First-principles data

When ordered Hf$_{0.5}$Zr$_{0.5}$O$_{2}$ (space group Cmmm, no. 65) ((001) plane strained biaxially by +1.5%) is calculated with PBEsol, the maximum distance from Hf to its first-shell neighbors is 2.103 Å and the strain perpendicular to the (001) plane is -0.918 %.
When ordered Hf$_{0.5}$Ti$_{0.5}$O$_{2}$ (space group Pc, no. 7) (-1.5% uniaxial deformation along [001]) is calculated with r2SCAN, the maximum distance from Hf to its first-shell neighbors is 2.361 Å and the ⟨ε$_{⊥}$⟩ is 0.411 %.